MgCd4S2Se3 (space group R3m), -1.5% uniaxial strain along [0001]; DFT (PBEsol); volume per atom: 26 Å3/atom
Zn<sub>6</sub>TiO<sub>8</sub> (space group Fm-3m, no. 225); rigid-ion Morse (force field); volume per atom: 10 Å3/atom